Q: What does HSE06 give for Ba6Ge2N (space group P21/c, No. 14)?
A: The computed smallest direct gap is 0.91 eV.

Task: estimate the HSE06 result for CoPtAsO6 (space group P-31c).
Answer: computed energy band gap 0.96 eV

Task: estimate the r²SCAN+SOC result for ScAl3C3 (space group P63/mmc, No. 194) (remark: The undoped crystal's own electrons and holes change the coefficient by 10 μV/K or more up to 10¹⁹ per cm³ at 600 K and up to 10²⁰ at 900 K, and the second set's often at heavier doping and lower temperature too. Those values, of which some even have their sign reversed, hang on the gap, and on giving electrons and holes the same relaxation time. r2SCAN usually makes a gap too narrow. HSE06 gives these bands a gap of 0.74 eV).
Answer: intrinsic Seebeck coefficient along the a axis at 300 K -434 μV/K, intrinsic Seebeck coefficient along the a axis at 600 K -299 μV/K, intrinsic Seebeck coefficient along the a axis at 900 K -245 μV/K, thermoelectric power of the undoped crystal parallel to the c axis at 300 K 424 μV/K, thermoelectric power of the undoped crystal parallel to the c axis at 600 K 259 μV/K and thermoelectric power of the undoped crystal parallel to the c axis at 900 K 207 μV/K

Q: What does r²SCAN give for BaSr2Y6O12 (space group P-6, No. 174)?
A: The polaronic electron mass is 2.6 mₑ.

Q: What does r²SCAN give for Ir-193 Mossbauer data on Y2Ir2Zn3 (space group C2/m, No. 12)?
A: The Mössbauer quadrupole splitting of iridium is 4.25 mm/s, the electric field gradient Vzz at Ir is 25.1 ×10²¹ V/m² and the iridium electric field gradient (EFG) asymmetry parameter is 0.79.

Task: estimate the r²SCAN+SOC result for Ni9Pt2Cu (space group P4/mmm).
Answer: anisotropy constant K 1.95 MJ/m³, MAE 0.19 meV per magnetic atom, magnetic anisotropy field HK 7.8 T, magnetic hardness parameter 2.49 and theoretical limit of the magnetic energy product (BH)_max 79 kJ/m³

Q: What does PBE0 give for alpha-TiPt?
A: The E_form is -1.04 eV per atom.

Task: estimate the r²SCAN+U result for Mg2InWO6 (space group P1, No. 1).
Answer: rms vibrational amplitude of Mg in the a direction at 298 K 0.071 Å, r.m.s. amplitude of vibration of magnesium parallel to the b axis at 298 K 0.071 Å, root-mean-square displacement of magnesium along the c axis at 298 K 0.075 Å, rms vibrational amplitude of In in the a direction at 298 K 0.061 Å, r.m.s. amplitude of vibration of indium parallel to the b axis at 298 K 0.062 Å and root-mean-square displacement of indium along the c axis at 298 K 0.066 Å

Q: What does r²SCAN+U+rVV10 give for KNaFe2I8 (space group C2/m, No. 12)?
A: The magnitude of the Fe spin magnetic moment with spin-orbit coupling is 3.82 μ_B.

Task: estimate the r²SCAN result for Ir-193 Mossbauer data on Ni5Rh4Ir (space group C2/m, No. 12).
Answer: Mössbauer quadrupole splitting of iridium -0.52 mm/s, electric field gradient Vzz at Ir -3.05 ×10²¹ V/m² and iridium electric field gradient (EFG) asymmetry parameter 0.80

Task: estimate the HSE06 result for oxygen on the arsenic site in orthorhombic BaZn2As2 (site 4c at 0.35 0.25 0.04).
Answer: (1−/1+) thermodynamic transition level above the valence band edge 0.59 eV and (1−/1+) thermodynamic transition level below the conduction band edge 0.19 eV

Q: What does r²SCAN+SOC give for Hf3FeRu2 (space group P4/mmm)?
A: The orbital magnetic moment of ruthenium with spins along c is -0.003 μ_B, the orbital magnetic moment of iron with spins along the a axis is 0.014 μ_B and the orbital magnetic moment of ruthenium with spins along the a axis is -0.001 μ_B.

Q: What does r²SCAN with HSE06 band edges give for a native niobium interstitial in Wadsley–Roth Nb9O21(PO4) (space group I-4, No. 82) (in the growth that favours it most) (remark: further charges may be stable; By its imaginary polar vibration the perfect crystal would distort at 0 K, and these numbers are for the undistorted form)?
A: The ΔEf(q = +5) with the Fermi energy at the VBM is -14.50 eV, the ΔEf(q = +4) with the Fermi energy at the VBM is -11.45 eV and the ΔEf(q = +3) with the Fermi energy at the VBM is -7.92 eV.

Task: estimate the r²SCAN result for CaYIrO6 (space group P-31c, No. 163).
Answer: T_Curie 125 K, magnon stiffness constant D 119 meV Å² and exchange constant A 0.77 pJ/m

Task: estimate the r²SCAN+SOC result for Co4Pd2Pt (space group Cmmm).
Answer: orbital magnetic moment of platinum with spins along the a axis 0.095 μ_B, orbital magnetic moment of palladium with spins along c 0.029 μ_B and orbital magnetic moment of platinum with spins along c 0.096 μ_B

Q: What does r²SCAN give for AgZn3GaS5 (space group P1, No. 1)?
A: The polaron-renormalised hole mass is 2.0 mₑ.

Task: estimate the r²SCAN with HSE06 band edges result for molybdenum on the vanadium site in strontium metavanadate (space group C2/m, No. 12) (in the growth that favours it most) (remark: The perfect crystal gains by a distortion that a defect or a carrier set off in another calculation, so it is probably unstable at 0 K, and these numbers are for the undistorted form).
Answer: formation energy ΔEf with the Fermi level at the center of the bandgap -0.54 eV

Q: What does r²SCAN+rVV10 give for Tl3Cd2NpSe6 (space group C2/m, No. 12)?
A: The thallium 6s band centre (filled states only, valence band top at zero) is -4.62 eV and the cadmium 4d band centre (filled states only, valence band top at zero) is -8.44 eV.

Q: What does r²SCAN+SOC give for Ba4VN4 (space group P-1, No. 2) (remark: The undoped crystal's own electrons and holes change the coefficient by 10 μV/K or more up to 10¹⁹ per cm³ at 300 K, up to 10²⁰ at 600 K and up to 10²⁰ at 900 K, and the second set's often at heavier doping and lower temperature too. Those values, of which some even have their sign reversed, hang on the gap, and on giving electrons and holes the same relaxation time. r2SCAN usually makes a gap too narrow. HSE06 gives these bands a gap of 0.36 eV)?
A: The Seebeck coefficient α at 900 K without doping is -11 μV/K.

Task: estimate the r²SCAN result for Mg2MoIr5B2 (space group P4/mbm, No. 127).
Answer: boron electric field gradient (EFG) asymmetry parameter 0.48 and B quadrupolar coupling constant CQ (absolute value) 0.196 MHz

Task: estimate the r²SCAN+SOC result for Y2Co3ZnGe4 (space group P-4m2, No. 115).
Answer: anisotropy constant K -0.13 MJ/m³ and MAE -0.14 meV per magnetic atom

Q: What does r²SCAN+rVV10 give for orthorhombic FeB(001) covered by cubic LuPd(110)?
A: The separation work is 3.08 J m-2, the shortest nearest-neighbor distance across the interface is 2.32 Å and the contact potential difference V_CPD is -1.13 eV.

Task: estimate the r²SCAN result for TiTaMn (space group Imma, No. 74).
Answer: T_Curie 550 K, mean-field ordering temperature 668 K, Curie–Weiss temperature 668 K and width of the magnon spectrum 237 meV

Task: estimate the r²SCAN+SOC result for p-type carriers in Bi2Se2S (space group R-3m, No. 166) (remark: The undoped crystal's own electrons and holes change the coefficient by 10 μV/K or more up to 10¹⁸ per cm³ at 300 K, up to 10¹⁹ at 600 K and up to 10²⁰ at 900 K, and the second set's often at heavier doping and lower temperature too. Those values, of which some even have their sign reversed, hang on the gap, and on giving electrons and holes the same relaxation time. r2SCAN usually makes a gap too narrow. HSE06 gives these bands a gap of 0.13 eV).
Answer: Seebeck coefficient at 900 K and a carrier concentration of 1e+18 cm⁻³ -14 μV/K and Seebeck coefficient at 900 K and a carrier concentration of 1e+19 cm⁻³ 60 μV/K

Task: estimate the r²SCAN+rVV10 with HSE06 band edges result for Pm-3m SrTl(110) on Pm-3m Ca3BiN(110) (remark: this method failed a lab check: a barrier's change between two metals on one substrate).
Answer: hole injection barrier -0.08 eV

Q: What does r²SCAN+SOC give for Hf2CrFe3 (space group R-3m, No. 166)?
A: The anisotropy constant K is 1.47 MJ/m³ and the MAE is 0.20 meV per magnetic atom.

Task: estimate the r²SCAN+rVV10 result for PbHgPaBr6 (space group P-31c, No. 163).
Answer: electric field gradient Vzz at Pb 0.47 ×10²¹ V/m², lead electric field gradient (EFG) asymmetry parameter 0.00, electric field gradient Vzz at Hg 0.22 ×10²¹ V/m², mercury electric field gradient (EFG) asymmetry parameter 0.00, Hg quadrupolar coupling constant CQ (absolute value) 2.06 MHz and position of the highest-frequency peak in the mercury NQR spectrum 1.03 MHz

Q: What does r²SCAN+SOC give for Ge3Te2Se (space group C2/m, No. 12) (remark: The undoped crystal's own electrons and holes change the coefficient by 10 μV/K or more up to 10¹⁸ per cm³ at 300 K, up to 10¹⁹ at 600 K and up to 10²⁰ at 900 K, and the second set's often at heavier doping and lower temperature too. Those values hang on the gap, and on giving electrons and holes the same relaxation time. r2SCAN usually makes a gap too narrow)?
A: The intrinsic Seebeck coefficient at 300 K with DOS scattering is 154 μV/K.

Q: What does r²SCAN give for Y2IrGa (space group P4/mmm, No. 123)?
A: The electric field gradient Vzz at Ir is 5.89 ×10²¹ V/m², the iridium electric field gradient (EFG) asymmetry parameter is 0.00, the Ir quadrupolar coupling constant CQ (absolute value) is 116 MHz and the position of the highest-frequency peak in the iridium NQR spectrum is 58.1 MHz.

Task: estimate the r²SCAN result for Cu3GeO2(PO4)2 (space group P21/m, No. 11) (at 600 K).
Answer: a-axis κph within one 100 nm crystallite 1.6 W/mK, b-axis lattice thermal conductivity of a single 100 nm grain 1.6 W/mK and κL along c in a single 100 nm grain 1.3 W/mK

Q: What does r²SCAN+rVV10 give for silver aluminium telluride (space group Pmn21, No. 31)?
A: The single-axis rms displacement u_rms (Ag, 0 K) is 0.056 Å, the single-axis rms displacement u_rms (Al, 0 K) is 0.057 Å and the single-axis rms displacement u_rms (Te, 0 K) is 0.044 Å.

Q: What does r²SCAN+rVV10 with HSE06 band edges give for Fm-3m KI(110) on Pa-3 PtAs2(110)?
A: The valence band offset ΔEv (positive if lower in PtAs2) is -1.92 eV and the conduction band offset ΔEc (positive if lower in PtAs2) is 2.15 eV.